Simulation summary

(010)-oriented Sc2HfNiCu2Al3 surface [Amm2], film thickness 17.9 Å; optB86b-vdW; calculated energy gap 0.00 eV
ZrTi2SiO8 [Cmmm]; HSE; calculated energy gap 3.53 eV